Calculated properties

InIrO<sub>4</sub> (Cmmm) by r2SCAN => ⟨γ⟩_Wulff 1.17 J/m2, surface area fraction of the dominant form on the equilibrium crystal shape 41 %, ECS flatness 1.75, elongation of the equilibrium morphology 1.07, particle sphericity from the Wulff construction 0.86, nanoparticle formation energy (size 5 nm) -1.099 eV/atom
FeCo<sub>4</sub>Al (P3m1) by r2SCAN => ⟨γ⟩_Wulff 2.415 J/m2, ECS flatness 1.01, elongation of the equilibrium morphology 1, particle sphericity from the Wulff construction 0.95, nanoparticle formation energy (size 5 nm) -0.009 eV/atom
Co<sub>4</sub>Ga<sub>3</sub>Ge (Im-3m) by r2SCAN => ⟨γ⟩_Wulff 1.353 J/m2, ECS flatness 1, elongation of the equilibrium morphology 1, nanoparticle formation energy (size 5 nm) 0.008 eV/atom
NbGaSi (Fdd2) by r2SCAN => ⟨γ⟩_Wulff 1.848 J/m2, surface area fraction of the dominant form on the equilibrium crystal shape 37 %, ECS flatness 1.12, elongation of the equilibrium morphology 1.04, particle sphericity from the Wulff construction 0.95, nanoparticle formation energy (size 5 nm) -0.160 eV/atom
Sc<sub>4</sub>SeS<sub>4</sub> (I4/m) by r2SCAN => ⟨γ⟩_Wulff 0.58 J/m2, surface area fraction of the dominant form on the equilibrium crystal shape 62 %, ECS flatness 1.219, elongation of the equilibrium morphology 1, particle sphericity from the Wulff construction 0.80, nanoparticle formation energy (size 5 nm) -2.044 eV/atom
NbFeAl (Cmcm) by r2SCAN => ⟨γ⟩_Wulff 2.36 J/m2, ECS flatness 1, elongation of the equilibrium morphology 1.03, particle sphericity from the Wulff construction 0.97, nanoparticle formation energy (size 5 nm) -0.034 eV/atom
TlBi<sub>3</sub>O<sub>4</sub>Cl<sub>2</sub> (P4/mmm) by r2SCAN+rVV10 => ⟨γ⟩_Wulff 0.51 J/m2, surface area fraction of the dominant form on the equilibrium crystal shape 34 %, ECS flatness 1.524, elongation of the equilibrium morphology 1, particle sphericity from the Wulff construction 0.92, nanoparticle formation energy (size 5 nm) -1.299 eV/atom
La<sub>2</sub>(CN<sub>2</sub>)<sub>3</sub> (R-3c) by r2SCAN => ⟨γ⟩_Wulff 0.43 J/m2, surface area fraction of the dominant form on the equilibrium crystal shape 98 %, ECS flatness 1, elongation of the equilibrium morphology 1.78, nanoparticle formation energy (size 5 nm) -0.793 eV/atom
Hf<sub>4</sub>N<sub>3</sub> (C2/m) by r2SCAN => ⟨γ⟩_Wulff 1.78 J/m2, surface area fraction of the dominant form on the equilibrium crystal shape 60.8 %, ECS flatness 1.02, elongation of the equilibrium morphology 1.01, particle sphericity from the Wulff construction 0.84, nanoparticle formation energy (size 5 nm) -1.445 eV/atom
FeCo<sub>6</sub> (R-3) by r2SCAN => ⟨γ⟩_Wulff 2.50 J/m2, ECS flatness 1.002, elongation of the equilibrium morphology 1, particle sphericity from the Wulff construction 0.95, nanoparticle formation energy (size 5 nm) 0.212 eV/atom
CuAl2-type iron digermanide by PBEsol => ⟨γ⟩_Wulff 1.38 J/m2, ECS flatness 1.11, elongation of the equilibrium morphology 1, particle sphericity from the Wulff construction 0.94, nanoparticle formation energy (size 5 nm) -0.004 eV/atom
Sc3Sb2S (Immm), face: (0 0 1) by r2SCAN => ⟨γ⟩_Wulff 0.52 J/m2, surface area fraction of the dominant form on the equilibrium crystal shape 67 %, ECS flatness 1.017, elongation of the equilibrium morphology 1.01, particle sphericity from the Wulff construction 0.81, nanoparticle formation energy (size 5 nm) -1.281 eV/atom
magnesium indium telluride (I-4) by r2SCAN+rVV10 => ⟨γ⟩_Wulff 0.51 J/m2, surface area fraction of the dominant form on the equilibrium crystal shape 37 %, ECS flatness 1, elongation of the equilibrium morphology 1.06, particle sphericity from the Wulff construction 0.959, nanoparticle formation energy (size 5 nm) -0.467 eV/atom
orthorhombic CaZrO3 (Pnma) by r2SCAN => ⟨γ⟩_Wulff 1.36 J/m2, surface area fraction of the dominant form on the equilibrium crystal shape 43 %, ECS flatness 1.01, elongation of the equilibrium morphology 1.04, particle sphericity from the Wulff construction 0.94, nanoparticle formation energy (size 5 nm) -3.455 eV/atom
Hf<sub>3</sub>SnO<sub>8</sub> (P-1) by r2SCAN+rVV10 => ⟨γ⟩_Wulff 1.62 J/m2, surface area fraction of the dominant form on the equilibrium crystal shape 18 %, ECS flatness 1.126, elongation of the equilibrium morphology 1.03, particle sphericity from the Wulff construction 0.91, nanoparticle formation energy (size 5 nm) -3.194 eV/atom
Cu<sub>2</sub>MgSn<sub>3</sub>S<sub>8</sub> (R-3m) by r2SCAN+rVV10 => ⟨γ⟩_Wulff 0.66 J/m2, ECS flatness 1.12, elongation of the equilibrium morphology 1, particle sphericity from the Wulff construction 0.95, nanoparticle formation energy (size 5 nm) -0.578 eV/atom